Simulation summary

When a Ga atom (bonded to 4 O; 2.57 Å from the defect) at interstitial H (charge +1; as a hydroxyl; nearest metals In at 2.5 Å, Ga at 2.6 Å, Ga at 2.7 Å, Zn at 2.7 Å and In at 3.0 Å) in amorphous InGaZnO4 is calculated with LAK on r²SCAN geometries (remark: such values missed their lab check; a learned potential made the glass), the ⁷¹Ga QCC (C_Q) is -18.4 MHz.